We ran r2SCAN+rVV10 on rev-vdW-DF2 geometries on an ordered monolayer of the carboxylic acid C11H5F17O2 (R-COOH → RCOO* + ½ H2, R = 1H,1H,2H,2H-perfluorodecyl) on bare CoSi2(111), ending in a Si-Co-Si trilayer (molecular coverage 3.28 nm⁻², 2 per periodic cell) (remark: not checked against measurements) and found that its energy change per molecule on reaction of the gas with the uncoated surface (negative if energy is released) is -2.05 eV and its bare-surface work function Φ_0 is 5.34 eV. When an ordered monolayer of the phosphonic acid C11H26NO3P (R-PO(OH)2 → RPO3H* + ½ H2, R = 11-aminoundecyl) on bare Mo(110) substrate (molecular coverage 3.58 nm⁻², 1 per periodic cell) is calculated with r2SCAN+rVV10 on rev-vdW-DF2 geometries (remark: not checked against measurements), the energy change per molecule on reaction of the gas with the uncoated surface (negative if energy is released) is -3.84 eV and the bare-surface work function Φ_0 is 4.76 eV. We ran optB88-vdW on rev-vdW-DF2 geometries on an ordered monolayer of the thiol C10H5F17S (R-SH → RS* + H*, R = 1H,1H,2H,2H-perfluorodecyl, H* on a surface anion) on pristine (11̄02) face of the α polymorph of Al₂O₃ (molecular coverage 2.74 nm⁻², 2 per periodic cell) (remark: not checked against measurements) and found that its energy change per molecule on reaction of the gas with the uncoated surface (negative if energy is released) is -2.70 eV. When an ordered monolayer of the sulfonic acid C6H6O3S (R-SO3H → RSO3* + ½ H2, R = phenyl) on bare Ir(111) (4.49 molecules per nm², 2 per cell) is calculated with BEEF-vdW on rev-vdW-DF2 geometries (remark: not checked against measurements; a thicker slab probably binds a little more strongly), the energy change per molecule on reaction of the gas with the uncoated surface (negative if energy is released) is -0.58 eV. We ran BEEF-vdW on rev-vdW-DF2 geometries on an ordered monolayer of the thiol C6H6S (R-SH → RS* + H*, R = phenyl, H* on a surface anion) on bare rutile TiO₂(110) (molecular coverage 3.49 nm⁻², 2 per periodic cell) (remark: not checked against measurements; sensitive to the slab's thickness; protons moved, so the layer isn't quite the equation's product) and found that its energy change per molecule on reaction of the gas with the uncoated surface (negative if energy is released) is -0.60 eV. When an ordered monolayer of the amine C10H6F17N (R-NH2 → RNH2*, R = 1H,1H,2H,2H-perfluorodecyl) on bare (110)-oriented NiAl surface (molecular coverage 2.89 nm⁻², 1 per periodic cell) is calculated with r2SCAN+rVV10 on rev-vdW-DF2 geometries (remark: not checked against measurements), the energy change per molecule on reaction of the gas with the uncoated surface (negative if energy is released) is -1.87 eV and the bare-surface work function Φ_0 is 4.88 eV. When an ordered monolayer of the phosphonic acid C18H39O3P (R-PO(OH)2 → RPO3H* + ½ H2, R = octadecyl) on bare (100)-oriented TiN surface (molecular coverage 3.74 nm⁻², 1 per periodic cell) is calculated with rev-vdW-DF2 (remark: not checked against measurements), the energy change per molecule on reaction of the gas with the uncoated surface (negative if energy is released) is -4.46 eV, the reaction energy per unit area relative to the uncoated surface and gas-phase molecules (negative = favorable) is -16.7 eV/nm² and the bare-surface work function Φ_0 is 3.20 eV. We ran optB88-vdW on rev-vdW-DF2 geometries on an ordered monolayer of the phosphonic acid C10H6F17O3P (R-PO(OH)2 → RPO3H* + ½ H2, R = 1H,1H,2H,2H-perfluorodecyl) on bare Cu(110) (3.72 molecules per nm², 2 per cell) (remark: not checked against measurements; a thicker slab binds a little more weakly) and found that its energy change per molecule on reaction of the gas with the uncoated surface (negative if energy is released) is -3.21 eV. When an ordered monolayer of the carboxylic acid C5H10O2 (R-COOH → RCOO* + ½ H2, R = butyl) on bare Al(111) substrate (molecular coverage 4.84 nm⁻², 1 per periodic cell) is calculated with BEEF-vdW on rev-vdW-DF2 geometries (remark: not checked against measurements; a thicker slab binds a little more weakly), the energy change per molecule on reaction of the gas with the uncoated surface (negative if energy is released) is -1.86 eV. When an ordered monolayer of the amine C12H27N (R-NH2 → RNH2*, R = dodecyl) on bare (100)-oriented MgO surface (molecular coverage 4.55 nm⁻², 2 per periodic cell) is calculated with rev-vdW-DF2 (remark: not checked against measurements), the energy change per molecule on reaction of the gas with the uncoated surface (negative if energy is released) is -1.57 eV and the reaction energy per unit area relative to the uncoated surface and gas-phase molecules (negative = favorable) is -7.1 eV/nm². When an ordered monolayer of the phosphonic acid C6H7O3P (R-PO(OH)2 → RPO3* + H2, R = phenyl) on bare (110)-oriented RuAl surface (molecular coverage 3.19 nm⁻², 2 per periodic cell) is calculated with optB88-vdW on rev-vdW-DF2 geometries (remark: not checked against measurements; r2SCAN+rVV10's magnetism here may be an artefact; the molecules pull a cation off the surface, and may etch it), the energy change per molecule on reaction of the gas with the uncoated surface (negative if energy is released) is -3.23 eV. We ran BEEF-vdW on rev-vdW-DF2 geometries on an ordered monolayer of the amine C6H7N (R-NH2 → RNH2*, R = phenyl) on adsorbate-free monoclinic ZrO₂(1̄11) surface (molecular coverage 2.25 nm⁻², 1 per periodic cell) (remark: not checked against measurements) and found that its energy change per molecule on reaction of the gas with the uncoated surface (negative if energy is released) is -1.15 eV. When an ordered monolayer of the amine C12H27N (R-NH2 → RNH2*, R = dodecyl) on bare Pd(111) substrate (molecular coverage 5.09 nm⁻², 1 per periodic cell) is calculated with optB88-vdW on rev-vdW-DF2 geometries (remark: not checked against measurements; r2SCAN+rVV10's magnetism here may be an artefact), the energy change per molecule on reaction of the gas with the uncoated surface (negative if energy is released) is -2.11 eV. When an ordered monolayer of the alkene C20H40 (Si-H* + R-CH=CH2 → Si-CH2CH2R*, R = octadecyl) on Si(110) surface whose outermost atoms are each bonded to one terminal H (molecular coverage 4.79 nm⁻², 2 per periodic cell) is calculated with r2SCAN+rVV10 on rev-vdW-DF2 geometries (remark: not checked against measurements), the energy change per molecule on reaction of the gas with the uncoated surface (negative if energy is released) is -2.91 eV. We ran rev-vdW-DF2 on an ordered monolayer of the thiol C7H8S (R-SH → RS* + H*, R = benzyl, H* on a surface anion) on bare wurtzite ZnO(10-10) (2.98 molecules per nm², 1 per cell) (remark: not checked against measurements) and found that its energy change per molecule on reaction of the gas with the uncoated surface (negative if energy is released) is -2.29 eV and its reaction energy per unit area relative to the uncoated surface and gas-phase molecules (negative = favorable) is -6.8 eV/nm². When an ordered monolayer of the amine C6H7N (R-NH2 → RNH2*, R = phenyl) on bare Au(111) substrate (molecular coverage 3.92 nm⁻², 2 per periodic cell) is calculated with r2SCAN+rVV10 on rev-vdW-DF2 geometries (remark: not checked against measurements; without the herringbone reconstruction; not every molecule is bonded to the surface), the energy change per molecule on reaction of the gas with the uncoated surface (negative if energy is released) is -1.02 eV. When an ordered monolayer of the amine C4H11N (R-NH2 → RNH2*, R = butyl) on bare Nb(110) (4.34 molecules per nm², 1 per cell) is calculated with r2SCAN+rVV10 on rev-vdW-DF2 geometries (remark: not checked against measurements), the energy change per molecule on reaction of the gas with the uncoated surface (negative if energy is released) is -1.27 eV and the bare-surface work function Φ_0 is 4.68 eV. We ran optB88-vdW on rev-vdW-DF2 geometries on an ordered monolayer of the phosphonic acid C18H39O3P (R-PO(OH)2 → RPO3H* + ½ H2, R = octadecyl) on bare WC(0001), ending in W (molecular coverage 3.9 nm⁻², 2 per periodic cell) (remark: not checked against measurements) and found that its energy change per molecule on reaction of the gas with the uncoated surface (negative if energy is released) is -4.83 eV. We ran BEEF-vdW on rev-vdW-DF2 geometries on an ordered monolayer of the phosphonic acid C4H11O3P (R-PO(OH)2 → RPO3H* + H*, R = butyl, H* on a surface anion) on bare (101̄0)-oriented AlN surface (molecular coverage 4.32 nm⁻², 2 per periodic cell) (remark: not checked against measurements; protons moved, so the layer isn't quite the equation's product; the molecules pull a cation off the surface, and may etch it) and found that its energy change per molecule on reaction of the gas with the uncoated surface (negative if energy is released) is -5.50 eV. When an ordered monolayer of the alcohol C12H26O (R-OH → RO* + ½ H2, R = dodecyl) on bare Ag(111) substrate (molecular coverage 4.63 nm⁻², 1 per periodic cell) is calculated with rev-vdW-DF2 (remark: not checked against measurements), the energy change per molecule on reaction of the gas with the uncoated surface (negative if energy is released) is -0.70 eV, the reaction energy per unit area relative to the uncoated surface and gas-phase molecules (negative = favorable) is -3.3 eV/nm² and the bare-surface work function Φ_0 is 4.77 eV. We ran r2SCAN+rVV10 on rev-vdW-DF2 geometries on an ordered monolayer of the phosphonic acid C11H23O3P (R-PO(OH)2 → RPO3H* + H*, R = undec-10-enyl, H* on a surface anion) on bare rutile SnO₂(110) (molecular coverage 3.11 nm⁻², 2 per periodic cell) (remark: not checked against measurements; sensitive to the slab's thickness; a proton has passed between the heads, so the equation gives their average form) and found that its energy change per molecule on reaction of the gas with the uncoated surface (negative if energy is released) is -4.51 eV. We ran BEEF-vdW on rev-vdW-DF2 geometries on an ordered monolayer of the sulfonic acid C8H18O3S (R-SO3H → RSO3* + ½ H2, R = octyl) on bare Rh(111) substrate (molecular coverage 3.22 nm⁻², 1 per periodic cell) (remark: not checked against measurements) and found that its energy change per molecule on reaction of the gas with the uncoated surface (negative if energy is released) is -1.23 eV and its bare-surface work function Φ_0 is 5.37 eV. When an ordered monolayer of the phosphonic acid C6H2F5O3P (R-PO(OH)2 → RPO3H* + ½ H2, R = pentafluorophenyl) on bare Pt(111) substrate (molecular coverage 3.75 nm⁻², 2 per periodic cell) is calculated with optB88-vdW on rev-vdW-DF2 geometries (remark: not checked against measurements; includes a rearrangement of the surface), the energy change per molecule on reaction of the gas with the uncoated surface (negative if energy is released) is -1.54 eV. When an ordered monolayer of the thiol C12H23F3S (R-SH → RS* + H*, R = 12,12,12-trifluorododecyl, H* on a surface anion) on bare (101̄0)-oriented GaN surface (molecular coverage 4.06 nm⁻², 2 per periodic cell) is calculated with rev-vdW-DF2 (remark: not checked against measurements), the energy change per molecule on reaction of the gas with the uncoated surface (negative if energy is released) is -3.66 eV and the reaction energy per unit area relative to the uncoated surface and gas-phase molecules (negative = favorable) is -14.8 eV/nm².